HSE06 hybrid DFT gives C_Se in free-standing monolayer InSe (remark: a lower bound, as the guest's own compounds aren't counted; not checked against measurements) a formation energy in the neutral charge state in the In-rich limit, with C referenced to graphite of 3.83 eV and a formation energy in the neutral charge state in the Se-rich limit, with C referenced to graphite of 5.12 eV.
RPBE ΔSCF on r2SCAN+rVV10 geometries gives a Ru atom (bonded to 8 C, and to 3 Ru of the surface) of intact adsorbed RuCp2 on bare Ru(0001) (coverage 0.99 per nm²) (remark: its lab check passed, but had no case like this; partly dissociated, with a bond stretched by over 18%; at best metastable, as a reacted form is lower; less sure for a transition metal in a compound) an EB(Ru 3d5/2) (EF = 0, calibrated to one experimental line) of 279.95 eV and a Ru 3d5/2 BE shift from the substrate signal of -0.04 eV.
CCSD(T)//ωB97X-D3(BJ) predicts that the gas-phase protolysis BCl3 + HCOOH → BCl2OCHO + HCl (remark: the same calculation in ωB97M-V missed its lab check on activation energies) has a ΔH‡ (298 K, singlet path, vs. separated reactants) of -3.6 kJ/mol.
r2SCAN+rVV10 predicts that Ce-doped m-HfO2 (P21/c, 12.5% of cation sites) with layer-by-layer dopant filling of adjacent cation planes normal to the polar phase's c axis (fully relaxed Hf28Ce4O64 supercell) has an average Bader charge of Ce of 2.40 e, an average Bader charge of Hf of 2.72 e and an average Bader charge of O of -1.34 e.